As$_2$Se$_3$ (C2/m, no. 12), F$_{\mathrm{i}}$
functional: HSE06
nearest-neighbor F-As distance (charge state +1): 1.77 Å
nearest-neighbor F-As distance (charge state -1): 1.80 Å

otherwise adsorbate-free Si(001) 2×1 surface with one P atom in the subsurface directly under the adsorption site, reaction H* + H* → H2(g) (recombinative desorption) at neighbouring atoms of two dimers in one row (Si-H and Si-H), 2.36 nm² surface cell
functional: rev-vdW-DF2//r2SCAN+rVV10
remark: r2SCAN+rVV10 missed its lab check on barriers; a bare dimer is flat rather than buckled in some state; its electronic state is in doubt
barrier height: 2.35 eV
E$_a$,rev (from adsorbed products): 0.10 eV

reaction Al(Me-amd)(CH3)* → Al(CH3)* + Me-amd* on Cu(111), Me-amd: N,N'-dimethylacetamidinate
functional: r2SCAN+rVV10//rev-vdW-DF2
remark: the same calculation in rev-vdW-DF2 missed its lab check
barrier height from the adsorbed reactant to the transition state: 0.93 eV

w-ZnO, (0001) film, -2% biaxial strain, homogeneous polarization switching via the h-BN-like structure
functional: PBEsol
spontaneous polarization P$_s$ (half the switched charge along c): 94.4 μC cm⁻²

free-standing (111) slab of polar orthorhombic (Pca21) ZrO$_2$ with 2 cation layers, pristine surfaces, polar along [001], lateral lattice parameters relaxed, initial cell areas, faces identified by the initial polarization
functional: r2SCAN+rVV10
remark: not checked against measurements; the film left that phase as it relaxed, and what it became depends on the search
avg. bond length (cation layer no. 1 from the +P surface): 2.153 Å
avg. bond length (cation layer no. 2 from the +P surface): 2.140 Å

O dangling bond (backed by three Hf) with added H near the interface of amorphous HfO2 on monolayer MoS2, 2.0 angstroms inside the HfO$_2$ (amorphous) from interface 1
functional: HSE06+D3(BJ)
remark: one site in one model; the carrier is trapped on other atoms nearby; a lower structure may be missing; not checked against measurements
binding energy (positive if bound) relative to interstitial H 5.4 Å into the amorphous HfO2 (Fermi level at the VBM of monolayer MoS2): -0.20 eV

the first transition state in the aqueous cleavage of the Si-N bond of Si(OH)2-NH in the ring Si(OH)2NH(SiH2NH)2 (a cluster model of silicon nitride) by acid hydrolysis with H3O⁺, 3 further explicit waters, etchant at 1 mol/L, associative path; at this point: Si-O forms
functional: ωB97M-V/SMD//B3LYP-D4
Si-N Wiberg bond order (bond to the leaving group): 0.51
IAO atomic charge at the Si centre: 1.84 e
IAO charge on the leaving N: -0.95 e
Wiberg index for the partially formed Si-O bond: 0.17

complex formed between CH$_3$CH$_2$OH and SiH(NH$_2$)$_3$ in the gas phase before they react to yield H$_2$ and Si(NH$_2$)$_3$(OCH$_2$CH$_3$), singlet; second reactant: a molecular model of a hydride on nitride; surface modeled: silicon nitride
functional: ωB97X-D3(BJ)
interatomic distance R(H-O) for the bond cleaved during the reaction: 0.98 Å
Mayer bond order of the H–O bond broken in the reaction: 0.94
interatomic distance R(Si-H) for the bond cleaved during the reaction: 1.49 Å
Mayer bond order of the Si–H bond broken in the reaction: 0.96
H–H distance (bond formed in the reaction): 3.43 Å
MBO(H–H) for the bond made in the reaction: 0.00

Ge-H cleavage by OH⁻(aq) in GeH$_3$-H, plus 3 explicit H2O, etchant conc. 1 M, proceeding associatively
functional: DLPNO-CCSD(T)/CBS//B3LYP-D4 plus ωB97M-V/SMD solvation
remark: this method missed its lab check; rough, as its top isn't a saddle; ωB97M-V's barriers for Ge and SiGe are far above those from measured etch rates
activation free energy at 25 °C (largest rise from the reactants or any earlier minimum): 128.8 kJ/mol
log₁₀(k$_{TST}$/s⁻¹) per bond (25 °C, [etchant] = 1 M): -9.8

Si(100)-(2×1), with one H on each dimer atom, reaction Si-H* + SiMe3(NEt2) → Si-SiMe3* + HNEt2 (ligand exchange on a hydrogen-ended surface), 1.18 nm² cell
functional: ωB97M-V//r2SCAN+rVV10 with a CCSD(T) cluster correction
remark: not checked against measurements
adsorption energy of the reactant before it reacts (negative values mean binding): -0.66 eV
reaction energy after desorption of the gaseous product, relative to the separated reactants: 0.03 eV
product-complex energy relative to the separated reactants (products adsorbed, not yet desorbed): -0.35 eV
desorption energy of the volatile product: 0.38 eV

antipolar orthorhombic Pbca ZrO$_2$ with a magnesium cation fraction of 3.12% and a compensating oxygen-vacancy concentration of 1.56% of O sites, Zr$_{31}$MgO$_{63}$ SQS supercell, one configuration, matched to the polar phase's (001) plane at -2% biaxial strain, own lowest-energy orientation
functional: r2SCAN+rVV10
remark: not checked against measurements
ΔE relative to the polar Pca2_1 film: -41.4 meV per formula unit

gaseous ZrCl2(NEt2)⁻, singlet, anion of: dichloro(diethylamido)zirconium
functional: ωB97X-D3(BJ)
shortest central atom–ligand distance d(Zr–Cl): 2.410 Å
longest centre–ligand distance r$_{max}$(Zr–Cl): 2.427 Å
Zr–N distance: 2.043 Å
Cl–Zr–Cl angle: 127 deg
smallest Cl–Zr–N bond angle: 113 deg
maximum Cl-Zr-N angle: 119 deg

CuAu-I ordered In$_{0.5}$Ga$_{0.5}$As, Y$_{\mathrm{Ga}}$, In and Ga in alternate (001) planes (the real alloy is mostly random), charge 0, atom: Ga with 4 As at 2.43 to 2.49 Å, 4.3 Å from the defect
functional: r2SCAN ΔSCF
remark: such values missed their lab check, which had only other elements; one k-point can split like atoms by about 0.3 eV
E$_B$(Ga 2p) − E$_B$(Ga 2p, perfect crystal): -0.03 eV
Ga 2p initial-state CLS vs. defect-free bulk: -0.02 eV
screening contribution to the Ga 2p binding-energy shift with respect to the pristine crystal: -0.01 eV

clean Ru(0001), reaction SiMe3Cl → SiMe3* + Cl* (SiMe3Cl = chlorotrimethylsilane), 1.01 nm² supercell
functional: r2SCAN+rVV10
remark: not checked against measurements
ΔE$_{rxn}$ (separated reactants → adsorbed products, surface annealed): -2.29 eV

Ti_2 on α-cristobalite SiO$_2$(101) with 4.9 F/nm², most stable configuration found, no reaction with the surface
functional: r2SCAN+rVV10
remark: this method missed its lab check; rests on an intact structure that is metastable against reacting with the surface; the flat form isn't level
E$_b$ = [n E$_{adatom}$/slab − E$_{cluster}$/slab − (n − 1) E$_{slab}$]/n: 1.62 eV
ΔE for detaching one adatom to infinite separation on the surface: 3.24 eV
formation energy per atom relative to the bulk metal: 3.00 eV
E$_b$/n relative to isolated gas-phase atoms (positive = bound): 1.87 eV

clean AlN(10$\bar{1}$0), surface N atom (bonded to 2 Al, and to Mo of the adsorbate; 0.1 Å above the adsorbate-free surface's top heavy atom) beside the adsorbed product of the step MoO2Cl2 → MoO2Cl* + Cl*, θ = 1.08 nm⁻²
functional: r2SCAN ΔSCF on r2SCAN+rVV10 geometries
remark: its lab check passed, but had no case like this; the product may have lower forms
E$_B$(N 1s) (adsorbate-free surface E$_{vac}$ = 0, calibrated to one experimental line): 401.69 eV
E$_B$(N 1s) − E$_B$(substrate N 1s): 0.58 eV
N 1s XPS shift due to initial-state effects, measured from the substrate's own peak: 0.85 eV
final-state contribution to the N 1s core-level shift relative to the substrate peak: -0.27 eV

the gas-phase dissociative electron attachment e⁻ + SiHFCl2 → SiHFCl + Cl⁻
functional: r2SCAN-D4//ωB97X-D3(BJ)
remark: not checked against measurements
thermodynamic threshold energy at 0 K: 1.19 eV

transition state of the gas-phase protolysis Si(CH3)3(N(CH3)2) + CH3OH → Si(CH3)3(OCH3) + HN(CH3)2, singlet-state reaction
functional: ωB97X-D3(BJ)
length of the developing hydrogen–nitrogen bond: 1.16 Å
Mayer bond index for the forming H-N bond: 0.60

Si–O bond cleavage by H2O in the PSG cluster model Si(OH)$_3$-OPO(OH)$_2$ in aqueous solution, neat H₂O, associative path, 3 added explicit H₂O
functional: ωB97M-V/SMD//B3LYP-D4
remark: this method missed its lab check
gas-phase electronic contribution to the activation free energy at 25 °C: 58.2 kJ/mol
implicit-solvent correction to the activation free energy at 25 °C: -10.4 kJ/mol
zero-point component ΔE$_{ZPE}$ of the Gibbs activation energy at 25 °C: -3.5 kJ/mol
thermal contribution to the activation enthalpy (excluding zero-point energy) at 25 °C: -2.8 kJ/mol
−TΔ‡S (25 °C): 5.2 kJ/mol

4H-SiC (P63mc), As on Si's site next to interstitial H, in its lowest form at each charge
functional: r2SCAN
remark: not checked against measurements
P$_{min}$ (q = 0), lowest principal value of the elastic dipole tensor P$_{ij}$ (P > 0 for expansion): 5.6 eV
second-largest principal component of the elastic dipole tensor for charge state 0 (positive if the defect expands the lattice): 6.4 eV
highest principal component of the elastic dipole tensor, P$_{max}$ (charge state 0, positive for expansion of the host): 7.7 eV

Al$_2$Y (Fd$\bar{3}$m, no. 227), V$_{\mathrm{Y}}$
functional: r2SCAN
remark: this method missed its lab check on diffusion in compounds
diffusion barrier: 0.66 eV
sum of defect formation energy and migration barrier, stoichiometric crystal at 300 °C: 2.34 eV

transition state of the gas-phase silylation CoCp2 + SiH4 → Co(SiH3)Cp + CpH, reaction path with 2S+1 = 2
functional: ωB97X-D3(BJ)
length of the breaking Co–C bond: 2.00 Å
MBO(Co–C) for the breaking bond: 1.21
length of the breaking H–Si bond: 2.05 Å
MBO(H–Si) for the breaking bond: 0.23
length of the developing cobalt–silicon bond: 2.27 Å
Mayer bond index for the forming Co-Si bond: 0.70

w-ZnO:Ca with Ca at 16.7% of cation sites, fully relaxed Zn$_{40}$Ca$_8$O$_{48}$ supercell, one special quasi-random structure
functional: LDA
remark: not checked against measurements
a lattice parameter: 3.274 Å
c lattice parameter: 5.176 Å

reaction Mo((CH3)3CN)(NH)* → Mo((CH3)3CNH)N* on Mo/N-terminated β-Mo2N(001)
functional: harmonic transition-state theory on r2SCAN+rVV10//rev-vdW-DF2
remark: the same calculation in rev-vdW-DF2 missed its lab check on barriers; the program warned about an electronic state
log10 k$_{fwd}$ (s⁻¹) at 200 °C: -16.0
log10 k$_{fwd}$ (s⁻¹) at 300 °C: -10.9
log10 k$_{fwd}$ (s⁻¹) at 400 °C: -7.4

an isolated pair of neutral Sr atoms, lowest electronic state found, spin-unrestricted
functional: scalar-relativistic Hartree-Fock
remark: unlike r2SCAN's
excess of α over β electrons at an interatomic distance of 0.3 Å: 2
excess of α over β electrons at an interatomic distance of 0.6 Å: 2
excess of α over β electrons at an interatomic distance of 0.7 Å: 2
excess of α over β electrons at an interatomic distance of 0.8 Å: 2
excess of α over β electrons at an interatomic distance of 1 Å: 2
excess of α over β electrons at an interatomic distance of 1.1 Å: 6

P21/c Hf$_{0.5}$Zr$_{0.5}$O$_2$ with 6.25% of the cations replaced by La, charge-balanced by O vacancies at 1.56% site concentration, Hf$_{15}$Zr$_{15}$La$_2$O$_{63}$ SQS supercell, one configuration, matched to the polar phase's (001) plane at +2% biaxial strain, own lowest-energy orientation
functional: LDA
remark: not checked against measurements
smallest pseudocubic lattice constant: 5.119 Å
intermediate-length cell edge in the pseudocubic setting: 5.123 Å
largest pseudocubic lattice parameter: 5.330 Å

oxidation of the germanium model compound GeH(OH)$_2$–GeH$_3$ at its Ge–Ge bond by the HO$_2$⁻ anion in water, 3 more waters included explicitly, 1 mol dm⁻³ etchant, oxidation proceeds stepwise
functional: ωB97M-V/SMD//B3LYP-D4
remark: this method missed its lab check; probably too high, as this functional overestimates saddles with a long O-O bond; ωB97M-V's barriers for Ge and SiGe are far above those from measured etch rates
gas-phase electronic contribution to the activation free energy at 25 °C: -70.9 kJ/mol
implicit-solvent correction to the activation free energy at 25 °C: 91.4 kJ/mol
zero-point component ΔE$_{ZPE}$ of the Gibbs activation energy at 25 °C: 7.5 kJ/mol
thermal contribution to the activation enthalpy (excluding zero-point energy) at 25 °C: -1.3 kJ/mol
−TΔ‡S (25 °C): 56.9 kJ/mol

amorphous 2:1:2 indium-gallium-zinc oxide, O atom (bonded to 1 In and 3 Zn; 3.17 Å from the defect) at an O vacancy holding one H (charge +1; as H on metal; the missing O was bonded to 2 In and 2 Zn; nearest metals Zn at 1.8 Å, Zn at 1.9 Å, In at 2.2 Å, In at 2.6 Å and Ga at 3.4 Å)
functional: r2SCAN
remark: not checked against measurements; a learned potential made the glass; without the cell's charged background, about 0.2 eV higher per unit of positive charge; with the core hole its sign may differ
initial-state ΔBE(O 1s) vs. the O mean in the defect-free film: -0.05 eV
change in the atom's initial-state O 1s binding energy on introducing the defect: 0.08 eV

2×1-reconstructed Si$_{0.5}$Ge$_{0.5}$(100) surface, one H per dimer atom, etch step (*Si)2GeF2 + HF(g) → (*Si)GeF3 + *SiH (HF breaking the Ge-Si back bond; once the site has reacted with 1 HF), initial bond lengths at one Ge site: Ge–F 1.74 and 1.76 Å, Ge–Si 2.39 and 2.39 Å, cell area 1.22 nm²
functional: r2SCAN+rVV10
remark: one random arrangement of the alloy
Ge-F separation at the saddle point (bond formed in the reaction): 1.96 Å
Si-H separation at the saddle point (bond formed in the reaction): 1.79 Å
F-H separation at the saddle point (bond broken in the reaction): 1.17 Å
Ge-Si separation at the saddle point (bond broken in the reaction): 2.94 Å
lower bound on the barrier's imaginary frequency along the reaction coordinate at the transition state: 898 1/cm

interstitial O$_2$ in amorphous Ga-Zn-O (Ga:Zn = 1:1), at a void-edge site hosting molecular O$_2$ (S = 1) at q = 0, neither O coordinated to a metal, E$_F$ = E$_C$, O$_2$ gas reference
functional: HSE06 (relaxed in HSE06)
remark: a learned potential made the glass; not checked against measurements, and a related check on crystals missed; without dispersion; one site in one model; includes a lasting rearrangement of the glass
defect formation energy E^f[X^q] for q = -2: -1.03 eV

Al on Hf's site in a stack of monoclinic HfO$_2$(001) between TaN(001) electrodes, 3.2 Å from the electrode's outer plane at interface 1, in the monoclinic HfO2, at a site bonded to 1 N + 6 O, 7.5×10¹³ per cm²
functional: LAK
remark: one site in one model; the defect moves or rebonds away from this site; includes another atom's leaving its site; includes a wider rearrangement of the stack; only its sign was checked against measurements
shift in electron barrier height (positive if the EWF increases): 0.09 eV

gas-phase reaction SiF3(dmae) → SiF3 + dmae, dmae: 2-dimethylaminoethoxo
functional: CCSD(T)//PBE0-D3(BJ)
remark: not checked against measurements
bond dissociation enthalpy, ΔH_298: 557.8 kJ/mol